| Crystal | Space group | Theory | Density [g/cm³] | Mean distance to the nearest neighbour [Å] | Lattice constant a [Å] | Lattice constant b [Å] | Lattice constant c [Å] | Mean distance from the Pb site to its 6 nearest neighbours [Å] |
|---|---|---|---|---|---|---|---|---|
| Pb3LaSe4 | Cmmm, #65 | r2SCAN | 7.469 | 3.069 | 8.331 | 12.34 | 4.656 | 3.126 |